DFT (r2SCAN) run on NiAs-type AlAs (P63/mmc), Be substituting for Al, 1 in 18 finished: density of electronic states g(E) within roughly 0.4 eV on either side of the Fermi level = 0.240 states/eV per atom
rev-vdW-DF2 run on BaCaCuAl (R3m), neutral Al vacancy, 28-atom cell finished: density of electronic states g(E) within roughly 0.4 eV on either side of the Fermi level = 0.921 states/eV per atom
DFT (LDA) run on Cu₂AgNi₃O₆ (C2/m, #12) finished: density of electronic states g(E) within roughly 0.4 eV on either side of the Fermi level = 0.561 states/eV per atom, spin polarization near E_F = 42.64 %, highest spin moment of any atom = 0.665 Bohr magnetons
vdW-DF-cx run on RhIn₅ (I4/mcm, #140), Pb substituting for In (PbIn) (10-fold site), 1 in 20 (remark: doubtful) finished: density of electronic states g(E) within roughly 0.4 eV on either side of the Fermi level = 0.400 states/eV per atom
r²SCAN+SOC run on Ru₃PtGa₄ (R3̄m, #166), Ge substituting for Ga (GeGa) (14-fold site), 1 in 16 finished: density of electronic states g(E) within roughly 0.4 eV on either side of the Fermi level = 0.304 states/eV per atom
r²SCAN+SOC run on Zr3TiVGe3 (P-31m), Sb substituting for Ge, 1 in 12 finished: density of electronic states g(E) within roughly 0.4 eV on either side of the Fermi level = 0.561 states/eV per atom
DFT-PBEsol run on CaLa₂Ni₄Ga₂ (C2/m, #12), Cu substituting for Ni (CuNi) (4-fold site), 1 in 12 finished: density of electronic states g(E) within roughly 0.4 eV on either side of the Fermi level = 0.646 states/eV per atom
DFT (LDA) run on Ti4Ga2Sn3Ge3 (Cm) finished: density of electronic states g(E) within roughly 0.4 eV on either side of the Fermi level = 0.417 states/eV per atom
MVS run on Pt₃B (P6₃22, #182), S substituting for B (SB), 1 in 6 finished: density of electronic states g(E) within roughly 0.4 eV on either side of the Fermi level = 0.438 states/eV per atom
DFT (r2SCAN) run on HfTi3Mo4C8 (P2/m), neutral C vacancy (site 1 of 3), 32-atom cell finished: density of electronic states g(E) within roughly 0.4 eV on either side of the Fermi level = 0.329 states/eV per atom
DFT-PBEsol run on FeN₄ (P1̄, #2), As substituting for N (AsN) (3-fold site), 1 in 28 finished: density of electronic states g(E) within roughly 0.4 eV on either side of the Fermi level = 0.340 states/eV per atom, highest spin moment of any atom = 0.451 Bohr magnetons
DFT-PBEsol run on TiMn4Sn (F-43m), neutral Sn-on-Ti antisite, 24-atom cell finished: density of electronic states g(E) within roughly 0.4 eV on either side of the Fermi level = 1.250 states/eV per atom, spin polarization near E_F = 30.18 %, cell spin magnetic moment = 12.46 Bohr magnetons, highest spin moment of any atom = 0.858 Bohr magnetons
hybrid DFT (HSE06) run on La₅P₄S (C2/m, #12), Se substituting for P (SeP) (site 1 of 2), 1 in 12 finished: density of electronic states g(E) within roughly 0.4 eV on either side of the Fermi level = 0.221 states/eV per atom
DFT (LDA) run on Mg₂Au₄AgAl (R3̄m, #166) finished: density of electronic states g(E) within roughly 0.4 eV on either side of the Fermi level = 0.264 states/eV per atom
hybrid DFT (HSE06) run on Ti₄C₂PSe (P6̄m2, #187), neutral P-on-Se antisite defect (PSe), 32-atom cell finished: density of electronic states g(E) within roughly 0.4 eV on either side of the Fermi level = 0.345 states/eV per atom
optB88-vdW run on TaW3S2Se6 (Pmm2), Cl substituting for Se (site 1 of 3), 1 in 12 finished: density of electronic states g(E) within roughly 0.4 eV on either side of the Fermi level = 0.273 states/eV per atom